formula, system, theory, remark, bond dissociation energy at 0 K [eV]
gas-phase dissociation TaCl4(OPh) → TaCl4 + OPh, -, ωB97M-V//ωB97X-D3(BJ), not checked against measurements, 3.16
gas-phase dissociation EtCOMe → CH3CH2CO + CH3, parent molecule: 2-butanone, r2SCAN-D4//ωB97X-D3(BJ), not checked against measurements, 3.30
the gas-phase dissociation Ru(OH)3 → Ru(OH)2 + OH, -, ωB97M-V//ωB97X-D3(BJ), not checked against measurements, 3.04
gas-phase dissociation SnCl3(OPh) → SnCl2(OPh) + Cl, -, ωB97M-V//ωB97X-D3(BJ), not checked against measurements, 3.31
gas-phase dissociation ZnMe(OCH2CF3) → Zn(OCH2CF3) + CH3, -, ωB97M-V//ωB97X-D3(BJ), not checked against measurements, 3.27
the gas-phase dissociation La(vinyl)Cl2 → La(vinyl)Cl + Cl, -, B2GP-PLYP-D3(BJ)//ωB97X-D3(BJ), not checked against measurements, 5.35
gas-phase atomization of AlI to Al + I, -, B2GP-PLYP-D3(BJ)//ωB97X-D3(BJ), not checked against measurements, 3.70
gas-phase dissociation SbH2(OEt) → SbH2 + OEt, -, PBE0-D3(BJ)//ωB97X-D3(BJ), not checked against measurements; a structure keeps a stray imaginary mode, 2.54
unimolecular gas-phase decomposition of C₂H₅ to CH₃ + CH₂, parent molecule: ethyl radical, ωB97M-V//ωB97X-D3(BJ), not checked against measurements, 4.28
unimolecular gas-phase decomposition of CrO₂(OH) to CrO₂ + OH, -, CCSD(T)//ωB97X-D3(BJ), not checked against measurements; some of this molecule's thresholds have a large triples correction; spin-contaminated, 4.22
unimolecular gas-phase decomposition of Zn(SH)₂ to Zn(SH) + SH, -, r2SCAN-D4//ωB97X-D3(BJ), not checked against measurements, 3.52
the gas-phase dissociation GeCl3Br → GeCl2Br + Cl, -, ωB97M-V//ωB97X-D3(BJ), not checked against measurements, 3.72
gas-phase dissociation SiI(OMe) → Si(OMe) + I, -, ωB97M-V//ωB97X-D3(BJ), not checked against measurements, 3.15
removal of one iodine atom from an isolated GaF₂I molecule to leave GaF₂, -, ωB97M-V//ωB97X-D3(BJ), not checked against measurements, 2.83
unimolecular gas-phase decomposition of Si(NH₂)₄ to Si(NH₂)₃ + NH₂, -, r2SCAN-D4//ωB97X-D3(BJ), not checked against measurements, 4.53
the gas-phase dissociation WH2Cl2 → WH2Cl + Cl, -, r2SCAN-D4//ωB97X-D3(BJ), not checked against measurements, 4.56
the gas-phase dissociation SiHClBrI → SiHClBr + I, -, ωB97M-V//ωB97X-D3(BJ), not checked against measurements, 3.08
gas-phase dissociation ZrCp2 → ZrCp + Cp, -, r2SCAN-D4//ωB97X-D3(BJ), not checked against measurements; a ground state's spin is unsure, 4.61
removal of one fluorine atom from an isolated MoF₅(OH) molecule to leave MoF₄(OH), -, B2GP-PLYP-D3(BJ)//ωB97X-D3(BJ), not checked against measurements, 3.55
removal of one fluorine atom from an isolated AlF₂ molecule to leave AlF, -, B2GP-PLYP-D3(BJ)//ωB97X-D3(BJ), not checked against measurements, 4.55
the gas-phase dissociation BMe2Br → BMe2 + Br, -, CCSD(T)//ωB97X-D3(BJ), not checked against measurements, 4.54
gas-phase dissociation IrCp(CO)(PH3) → Ir(CO)(PH3) + Cp, -, r2SCAN-D4//ωB97X-D3(BJ), not checked against measurements, 3.83
the gas-phase dissociation PHMe2 → PHMe + CH3, -, CCSD(T)//ωB97X-D3(BJ), not checked against measurements, 3.05
removal of one chlorine atom from an isolated WCl₅(SH) molecule to leave WCl₄(SH), -, PBE0-D3(BJ)//ωB97X-D3(BJ), not checked against measurements, 1.85
symmetric cleavage of the isolated [InF₃]2 dimer into two neutral InF₃ units, -, ωB97M-V//ωB97X-D3(BJ), not checked against measurements, 2.08
unimolecular gas-phase decomposition of CF₃COOH to CF₃CO + OH, parent molecule: trifluoroacetic acid, r2SCAN-D4//ωB97X-D3(BJ), not checked against measurements, 4.56
gas-phase dissociation Te(OH)(OEt) → Te(OEt) + OH, -, ωB97M-V//ωB97X-D3(BJ), not checked against measurements, 2.83
gas-phase dissociation V(vinyl)Cl3 → VCl3 + C2H3, -, PBE0-D3(BJ)//ωB97X-D3(BJ), not checked against measurements, 2.07
the gas-phase dissociation Hf(NH2)(NMe2)2 → Hf(NMe2)2 + NH2, -, r2SCAN-D4//ωB97X-D3(BJ), not checked against measurements, 4.52
gas-phase dissociation ZnEtBr → ZnBr + C2H5, -, ωB97M-V//ωB97X-D3(BJ), not checked against measurements, 2.89
gas-phase dissociation Ru(acac)(CO)2 → Ru(CO)2 + acac, acac: acetylacetonato, B2GP-PLYP-D3(BJ)//ωB97X-D3(BJ), not checked against measurements, 4.33
removal of one fluorine atom from an isolated CFClBr₂ molecule to leave CClBr₂, -, PBE0-D3(BJ)//ωB97X-D3(BJ), not checked against measurements, 4.29